HSE06 hybrid DFT run on Hf3Fe2Ni in P4/mmm finished: density of states within about 0.4 eV of the Fermi level = 0.502 states/eV per atom
HSE06 hybrid DFT run on NTe in Cmcm, initial space group Cmcm finished: density of states within about 0.4 eV of the Fermi level = 0.176 states/eV per atom
SCAN run on cubic ScB12, at 4.5 gigapascals finished: density of states within about 0.4 eV of the Fermi level = 0.076 states/eV per atom
AM05 run on VSiC2 in P3m1, +1% [11-20] uniaxial strain finished: density of states within about 0.4 eV of the Fermi level = 0.399 states/eV per atom
DFT (PBEsol) run on Ba3CoV2O9 in P-3m1, cell parameters taken from Ba3CoNb2O9 finished: density of states within about 0.4 eV of the Fermi level = 0.229 states/eV per atom, spin polarisation near the Fermi level = -94.85 %, largest spin moment on one atom = 2.567 μB
r2SCAN meta-GGA run on ZnCu3O4 in Pm-3n finished: density of states within about 0.4 eV of the Fermi level = 0.389 states/eV per atom
DFT (PBEsol) run on RuInO4 in P2_1/c finished: density of states within about 0.4 eV of the Fermi level = 0.596 states/eV per atom, spin polarisation near the Fermi level = -6.28 %, largest spin moment on one atom = 0.475 μB
DFT (PBEsol) run on Ti3Rh6SnPb2 in Immm finished: density of states within about 0.4 eV of the Fermi level = 0.591 states/eV per atom, shear modulus (Hill average) = 70.70 GPa, Young's modulus (Hill average) = 189.2 GPa, Poisson's ratio (Hill average) = 0.338, longitudinal speed of sound in a polycrystal = 5.027 km/s, transverse speed of sound in a polycrystal = 2.487 km/s
vdW-DF-cx run on Nb3SnS6 in P6_322 finished: density of states within about 0.4 eV of the Fermi level = 0.345 states/eV per atom
DFT (PBEsol) run on V9W4 in R-3m finished: density of states within about 0.4 eV of the Fermi level = 0.868 states/eV per atom, spin polarisation near the Fermi level = 0.48 %, largest spin moment on one atom = 0.172 μB
DFT-LDA run on PtSbS in P2_13 finished: density of states within about 0.4 eV of the Fermi level = 0.422 states/eV per atom
HSE03+SOC run on W6AgSe8 in R-3 finished: density of states within about 0.4 eV of the Fermi level = 0.421 states/eV per atom
r2SCAN meta-GGA run on MgTiRh4Zn2 in P4/mmm, P4/mmm order with 100% unlike pairs finished: density of states within about 0.4 eV of the Fermi level = 0.382 states/eV per atom
r2SCAN+SOC run on Sn4Ta4TeSe3 in I4mm finished: density of states within about 0.4 eV of the Fermi level = 0.407 states/eV per atom
DFT (PBEsol) run on WNi2Si3 in Pmc21, -1.5% biaxial strain in the (100) plane finished: density of states within about 0.4 eV of the Fermi level = 0.227 states/eV per atom, energy relative to the unstrained cell = 5.163 meV/atom, mean in-plane stress, positive in tension = -4.405 GPa
r2SCAN-L run on Ir2CoNiSi2 in P3m1 finished: density of states within about 0.4 eV of the Fermi level = 0.565 states/eV per atom
DFT-LDA run on C18H8N4Se2 in C2/m, at 1 gigapascals finished: density of states within about 0.4 eV of the Fermi level = 0.167 states/eV per atom
OFR2 run on TaV3Cu2 in P-1 finished: density of states within about 0.4 eV of the Fermi level = 0.897 states/eV per atom
DFT (PBEsol) run on CoNi2Cu3Al6 in Pm finished: density of states within about 0.4 eV of the Fermi level = 0.316 states/eV per atom, spin polarisation near the Fermi level = -1.73 %, largest spin moment on one atom = 0.179 μB
r2SCAN meta-GGA run on UMn2 in Cmcm finished: density of states within about 0.4 eV of the Fermi level = 1.459 states/eV per atom
SOGGA run on Mo3AlC2 MAX phase, cell parameters taken from Mo3GaC2 finished: density of states within about 0.4 eV of the Fermi level = 0.683 states/eV per atom
r2SCAN meta-GGA run on Ti8Fe2InGa5 in I4/mmm finished: density of states within about 0.4 eV of the Fermi level = 0.688 states/eV per atom
DFT (PBEsol) run on Zr6FeZn5 in Immm finished: density of states within about 0.4 eV of the Fermi level = 0.620 states/eV per atom, spin polarisation near the Fermi level = 13.67 %, shear modulus (Hill average) = 40.54 GPa, Young's modulus (Hill average) = 109.5 GPa, largest spin moment on one atom = 0.481 μB, Poisson's ratio (Hill average) = 0.350
HSE06+D3(BJ) run on YCu2As2Te2O4 in I4/mmm finished: density of states within about 0.4 eV of the Fermi level = 0.132 states/eV per atom